With PET-OMat-S (machine-learned potential), we obtain for the (001) surface of monoclinic CaAuBiSe$_{3}$ (P2$_{1}$/m) (t$_{film}$ = 9.5 Å) a surface energy of 0.21 J/m^2. Calculations on trigonal LaRh$_{2}$P$_{2}$ (P3$_{2}$21) with LAK yield a N(E) within ~0.4 eV of E$_{F}$ of 0.542 states/eV per atom. With HSE06, we obtain for the (11$\bar{2}$0) surface of trigonal Sr$_{2}$CaAg$_{3}$ (P$\bar{3}$m1) (t$_{film}$ = 8.0 Å) a theoretical electronic band gap of 0.00 eV. With MACE-MPA-0 (machine-learned potential), we obtain for trigonal NdAlSi$_{2}$ (P$\bar{3}$m1) a formation enthalpy of -0.48 eV atom⁻¹.